Simulation summary

1. bare Cu2O(111), ordered monolayer of the amine C18H39N (R-NH2 → RNH2*, R = octadecyl), 3.23 molecules per nm², 1 per cell: rev-vdW-DF2 (remark: this kind of calculation missed its lab check; a non-stoichiometric surface may be more stable; includes a rearrangement of the surface) monolayer thickness (top atom of the uncoated surface to top atom of the molecules, excluding H) 15.0 Å
2. bare Co(0001), ordered monolayer of the thiol C11H24S (R-SH → RS* + ½ H2, R = undecyl), 5.44 molecules per nm², 2 per cell: rev-vdW-DF2 (remark: this kind of calculation missed its lab check) monolayer thickness (top atom of the uncoated surface to top atom of the molecules, excluding H) 14.7 Å